CaLaMn$_2$O$_6$ (P2$_1$/m); r²SCAN+U; La quadrupolar coupling constant C$_Q$ (absolute value): 25.4 MHz; max. NQR freq. (La): 5.21 MHz
C$_{15}$H$_{10}$BrNO$_2$ (Cc); r²SCAN+rVV10; Br quadrupolar coupling constant C$_Q$ (absolute value): 639 MHz; max. NQR freq. (Br): 320 MHz